| Formula | System | Method | Remark | Zn 1s XPS binding energy shift (initial-state approximation) referenced to the mean of all Zn sites in the defect-free film [eV] | Change in the atom's initial-state Zn 1s binding energy on introducing the defect [eV] |
|---|---|---|---|---|---|
| amorphous Ga-Zn mixed oxide with a molar Ga-to-Zn ratio of 1:2 | Zn atom (bonded to 4 O; 3.50 Å from the defect) at an O vacancy (charge +2; the missing O was bonded to 1 Ga and 3 Zn; nearest metals Zn at 2.1 Å, Ga at 2.3 Å, Zn at 2.5 Å, Zn at 2.7 Å and Zn at 2.9 Å) | r2SCAN meta-GGA | not checked against measurements; a learned potential made the glass; includes a lasting rearrangement of the glass; without the cell's charged background, about 0.2 eV higher per unit of positive charge; with the core hole its sign may differ | -0.10 | 0.02 |
| amorphous Ga-Zn oxide (Ga:Zn = 1:5) | Zn atom (bonded to 4 O; 3.65 Å from the defect) at interstitial H (charge -1; as H on metal; nearest metals Zn at 1.6 Å, Zn at 1.7 Å, Zn at 3.1 Å, Zn at 3.5 Å and Ga at 3.5 Å) | r2SCAN meta-GGA | not checked against measurements; a learned potential made the glass; usually not the lowest form at this charge; includes a lasting rearrangement of the glass; without the cell's charged background, about 0.2 eV higher per unit of positive charge; with the core hole its sign may differ | -0.19 | 0.02 |